Computed values

Formula & Case & Functional & Result \\
\hline
an isolated pair of neutral He and Y atoms & lowest electronic state found & scalar-relativistic r2SCAN & energy spacing of the two most stable electronic configurations identified at an interatomic distance of 3.5 Å 0.04 eV \\
isolated neutral Ru–In diatomic system & putative electronic ground state & scalar-relativistic r2SCAN & energy spacing of the two most stable electronic configurations identified at an interatomic distance of 1.5 Å 0.74 eV; energy spacing of the two most stable electronic configurations identified at an interatomic distance of 1.6 Å 0.14 eV; energy spacing of the two most stable electronic configurations identified at an interatomic distance of 1.8 Å 0.05 eV; energy spacing of the two most stable electronic configurations identified at an interatomic distance of 2 Å 0.12 eV; energy spacing of the two most stable electronic configurations identified at an interatomic distance of 2.2 Å 0.19 eV; energy spacing of the two most stable electronic configurations identified at an interatomic distance of 2.4 Å 0.05 eV \\
pair of neutral La atoms in vacuum & putative electronic ground state & scalar-relativistic r2SCAN & energy spacing of the two most stable electronic configurations identified at an interatomic distance of 1.6 Å 0.78 eV; energy spacing of the two most stable electronic configurations identified at an interatomic distance of 1.8 Å 0.42 eV; energy spacing of the two most stable electronic configurations identified at an interatomic distance of 2 Å 0.12 eV; energy spacing of the two most stable electronic configurations identified at an interatomic distance of 2.2 Å 0.10 eV; energy spacing of the two most stable electronic configurations identified at an interatomic distance of 2.4 Å 0.21 eV; energy spacing of the two most stable electronic configurations identified at an interatomic distance of 2.6 Å 0.10 eV \\
isolated neutral P–Tl diatomic system & putative electronic ground state & scalar-relativistic r2SCAN & energy spacing of the two most stable electronic configurations identified at an interatomic distance of 0.25 Å 0.49 eV; energy spacing of the two most stable electronic configurations identified at an interatomic distance of 0.3 Å 0.39 eV; energy spacing of the two most stable electronic configurations identified at an interatomic distance of 0.35 Å 0.10 eV; energy spacing of the two most stable electronic configurations identified at an interatomic distance of 0.4 Å 0.05 eV; energy spacing of the two most stable electronic configurations identified at an interatomic distance of 0.45 Å 0.07 eV; energy spacing of the two most stable electronic configurations identified at an interatomic distance of 0.5 Å 0.12 eV \\
isolated neutral Sr–Hg diatomic system & putative electronic ground state & scalar-relativistic r2SCAN & energy spacing of the two most stable electronic configurations identified at an interatomic distance of 1.5 Å 0.63 eV; energy spacing of the two most stable electronic configurations identified at an interatomic distance of 1.6 Å 0.40 eV; energy spacing of the two most stable electronic configurations identified at an interatomic distance of 2 Å 0.34 eV; energy spacing of the two most stable electronic configurations identified at an interatomic distance of 2.2 Å 0.46 eV; energy spacing of the two most stable electronic configurations identified at an interatomic distance of 2.4 Å 0.18 eV; energy spacing of the two most stable electronic configurations identified at an interatomic distance of 2.6 Å 0.08 eV \\
an isolated pair of neutral Ge and Mo atoms & lowest electronic state found & scalar-relativistic r2SCAN & energy spacing of the two most stable electronic configurations identified at an interatomic distance of 0.3 Å 0.43 eV; energy spacing of the two most stable electronic configurations identified at an interatomic distance of 0.35 Å 0.43 eV; energy spacing of the two most stable electronic configurations identified at an interatomic distance of 0.4 Å 0.43 eV; energy spacing of the two most stable electronic configurations identified at an interatomic distance of 0.45 Å 0.45 eV; energy spacing of the two most stable electronic configurations identified at an interatomic distance of 1.1 Å 0.46 eV; energy spacing of the two most stable electronic configurations identified at an interatomic distance of 1.2 Å 0.37 eV \\
isolated neutral B–Os diatomic system & putative electronic ground state & scalar-relativistic r2SCAN & energy spacing of the two most stable electronic configurations identified at an interatomic distance of 1.5 Å 0.09 eV \\
isolated neutral B–C diatomic system & putative electronic ground state & scalar-relativistic r2SCAN & energy spacing of the two most stable electronic configurations identified at an interatomic distance of 0.9 Å 0.49 eV; energy spacing of the two most stable electronic configurations identified at an interatomic distance of 1 Å 0.40 eV; energy spacing of the two most stable electronic configurations identified at an interatomic distance of 1.2 Å 0.49 eV \\
an isolated pair of neutral O and Zr atoms & lowest electronic state found & scalar-relativistic r2SCAN & energy spacing of the two most stable electronic configurations identified at an interatomic distance of 0.7 Å 0.80 eV; energy spacing of the two most stable electronic configurations identified at an interatomic distance of 0.8 Å 0.47 eV; energy spacing of the two most stable electronic configurations identified at an interatomic distance of 0.9 Å 0.25 eV; energy spacing of the two most stable electronic configurations identified at an interatomic distance of 1 Å 0.76 eV; energy spacing of the two most stable electronic configurations identified at an interatomic distance of 1.1 Å 1 eV; energy spacing of the two most stable electronic configurations identified at an interatomic distance of 1.2 Å 0.69 eV \\
pair of neutral Tc atoms in vacuum & putative electronic ground state & scalar-relativistic r2SCAN & energy spacing of the two most stable electronic configurations identified at an interatomic distance of 0.4 Å 0.15 eV; energy spacing of the two most stable electronic configurations identified at an interatomic distance of 0.45 Å 0.29 eV; energy spacing of the two most stable electronic configurations identified at an interatomic distance of 0.5 Å 0.22 eV; energy spacing of the two most stable electronic configurations identified at an interatomic distance of 0.6 Å 0.22 eV; energy spacing of the two most stable electronic configurations identified at an interatomic distance of 0.7 Å 0.18 eV; energy spacing of the two most stable electronic configurations identified at an interatomic distance of 0.8 Å 0.69 eV \\
isolated neutral Mn–Ba diatomic system & putative electronic ground state & scalar-relativistic r2SCAN & energy spacing of the two most stable electronic configurations identified at an interatomic distance of 0.4 Å 0.63 eV; energy spacing of the two most stable electronic configurations identified at an interatomic distance of 0.5 Å 0.95 eV; energy spacing of the two most stable electronic configurations identified at an interatomic distance of 0.6 Å 0.65 eV; energy spacing of the two most stable electronic configurations identified at an interatomic distance of 1.2 Å 0.55 eV; energy spacing of the two most stable electronic configurations identified at an interatomic distance of 1.3 Å 0.93 eV; energy spacing of the two most stable electronic configurations identified at an interatomic distance of 1.6 Å 0.43 eV \\
isolated neutral Ti–Xe diatomic system & putative electronic ground state & scalar-relativistic r2SCAN & energy spacing of the two most stable electronic configurations identified at an interatomic distance of 0.35 Å 0.96 eV; energy spacing of the two most stable electronic configurations identified at an interatomic distance of 0.6 Å 0.25 eV; energy spacing of the two most stable electronic configurations identified at an interatomic distance of 1 Å 0.11 eV; energy spacing of the two most stable electronic configurations identified at an interatomic distance of 1.1 Å 0.23 eV; energy spacing of the two most stable electronic configurations identified at an interatomic distance of 1.2 Å 0.87 eV; energy spacing of the two most stable electronic configurations identified at an interatomic distance of 1.3 Å 0.24 eV \\